Q: What does r2SCAN give for the jump of one host Al atom into a neighboring Al vacancy in Pd2Al3 (P-3m1) (3.05 Å jump with fractional vector 0.33, 0.67, -0.35, from the 1a Al site to the 2d Al site) (remark: not checked against measurements)?
A: The energy barrier is 0.74 eV and the energy barrier of the reverse jump is 1.13 eV.

Q: What does r2SCAN give for the vacancy-mediated Si self-diffusion jump in HfSi2 (hafnium silicide) (Cmcm) (3.41 Å hop, Δr = (-0.5, 0.2, 0) in fractional coordinates, Si 4c site (NN Si, 2.58 Å) → Si 4c site (NN Si, 2.39 Å)) (remark: not checked against measurements)?
A: The energy barrier is 1.76 eV and the energy barrier of the reverse jump is 1.07 eV.

Task: estimate the RPBE result for the vacancy-mediated Hf self-diffusion jump in HfAl intermetallic (Cmcm) (4.27 Å hop along (0, 0, 1) in fractional coordinates) (remark: not checked against measurements; another atom leaves its site on the way).
Answer: energy barrier 4.49 eV

Q: What does r2SCAN give for the jump of one solute Al atom into a neighboring Nb vacancy in Nb (Im-3m) (2.86 Å jump with fractional vector 0.5, 0.5, 0.5) (remark: not checked against measurements)?
A: The energy barrier is 0.91 eV.